Calculated properties

Formula, Space group, Case, Theory, Remark, Result
LaLuN2, P4/mmm, -, rSCAN, -, ω_max(Γ) of the simulation cell 429.2 cm-1
TaNb2N3, P-6m2, "W substituting for Ta, 1 in 4", DFT-LDA, -, density of states within about 0.4 eV of the Fermi energy 0.097 states/eV per atom
orthorhombic Hf1 S4 Sn1, Imma, -, GLLB-SC, -, harmonic mean of the directional hole effective masses 0.464 m₀
ScInGa2O6, R3, "neutral In-on-Sc antisite, 40-atom cell", GGA-PBEsol, -, average displacement of first-nearest-neighbor atoms away from the defect site 0.043 Å; max. displacement of host atoms 0.056 Å
InAl2Sb3, Imm2, "(100) surface, 4.4 Å film", PET-OMat-S (machine-learned potential), -, surface energy per unit area 0.39 J/m2
Sc2InN3, P-3m1, "neutral Sc vacancy, under +3% of biaxial strain in the (0001) plane ({111} on the underlying cubic axes), 24-atom cell", DFT-LDA, -, calculated widest gap in the density of states around E_F 1.426 eV; calculated energy gap between occupied and unoccupied states 0.000 eV
rhombohedral Al3 Pd4 Si1, R3, "neutral aluminum-on-silicon antisite defect, 32-atom cell", GGA-PBE, doubtful, density of states within about 0.4 eV of the Fermi energy 0.174 states/eV per atom
trigonal Hf4 S2 Se8 Ti1, P3m1, "neutral missing selenium atom (site 3 of 8), 45-atom cell, from the pure elements", r2SCAN+D3(BJ), -, defect formation enthalpy ΔH_f 4.09 eV
monoclinic Br1 Pb1 S2 Sb1, C2/m, -, PBE0@PBE, -, calculated energy band gap 2.48 eV
Si6Sn3Ge2C, P3, -, GGA-PBEsol, -, density 4.410 g/cc; nearest-neighbor distance averaged over all atoms 2.249 Å; a-axis length 6.763 Å; lattice constant c 6.483 Å; Ge–neighbour distance averaged over the 4 closest atoms 2.473 Å; C–neighbour distance averaged over the 4 closest atoms 2.014 Å
hexagonal Ag1 Cu2 Sn1, P6̄m2, -, r²SCAN, -, a-axis length 4.100 Å; lattice constant c 4.878 Å
tetragonal thallium monoselenide, -, "(101)-oriented surface, 10.8 Å film", PW91, -, EA 4.20 eV
monoclinic ordered Ge₀.₁₂₅Si₀.₈₇₅, Pm, "phosphorus-on-silicon substitution (site 6 of 14), 3.57% P", GGA-PBEsol, -, a-axis length 7.718 Å; unit-cell parameter b 3.872 Å; lattice constant c 10.86 Å; mean distance between the dopant and its 4 nearest neighbours 2.343 Å; volume change per atom -0.808 %
K2PtH4, I4/mmm, "(100) surface, 14.2 Å film", PBE0@PBE, -, EA 1.90 eV
monoclinic Ag2 Al3 Co2, Cm, "(010)-oriented surface, 5.7 Å film", EAM (force field), -, surface energy per unit area 1.32 J/m2
monoclinic ordered Hf₀.₅Zr₀.₅N, C2/m, -, PET-OMat-S (machine-learned potential), -, bulk elastic modulus 245 GPa